Calculated properties

C (Fd-3m), Be on C's site, charge +1, spin 3/2, about Td symmetry, nucleus: Be with 4 C at 1.69 to 1.70 Å, part of the defect and with the most spin
functional: PBEsol on HSE06 geometries
⁹Be Fermi contact parameter: 1.14 MHz
⁹Be anisotropic hyperfine parameter b (A∥ = a + 2b): 0.00 MHz
⁹Be quadrupole coupling constant: 0.00 MHz
integrated spin magnetization in the atom's Voronoi volume: 0.263 electrons

Si-I, Be$_{\mathrm{Si}}$ defect, charge -1, spin 1/2, about Cs symmetry, nucleus: Be with 4 Si at 2.20 to 2.33 Å, part of the defect, 2.33 Å from the atom with the most spin
functional: PBEsol on HSE06 geometries
remark: probably depends on the cell's size
⁹Be Fermi contact parameter: -1.14 MHz
⁹Be anisotropic hyperfine parameter b (A∥ = a + 2b): -1.00 MHz
⁹Be quadrupole coupling constant: 0.49 MHz
integrated spin magnetization in the atom's Voronoi volume: 0.071 electrons

beta-Ga$_2$O$_3$ (C2/m), Be$_{\mathrm{Ga}}$–H$_{\mathrm{i}}$ center, charge +1, spin 1/2, on the Ga site with 4 O at a mean 1.84 Å, about C1 symmetry, nucleus: Be with 4 O at 1.58 to 1.79 Å, part of the defect, 1.73 Å from the atom with the most spin
functional: r²SCAN on HSE06 geometries
⁹Be Fermi contact parameter: 2.81 MHz
⁹Be anisotropic hyperfine parameter b (A∥ = a + 2b): -1.04 MHz
⁹Be quadrupole coupling constant: -0.79 MHz
integrated spin magnetization in the atom's Voronoi volume: -0.006 electrons

4H-SiC (P63mc), Be on C's site, 4H polytype, charge -1, spin 1/2, on the quasi-cubic site of C, about Cs symmetry, nucleus: Be with 4 Si at 1.97 to 2.02 Å, part of the defect and with the most spin
functional: DFT-HSE06
⁹Be Fermi contact parameter: -5.95 MHz
⁹Be anisotropic hyperfine parameter b (A∥ = a + 2b): -5.57 MHz
⁹Be quadrupole coupling constant: 1.35 MHz
asymmetry parameter η: 0.15
integrated spin magnetization in the atom's Voronoi volume: 0.315 electrons
integrated s spin density inside the atomic PAW sphere: 0.007 electrons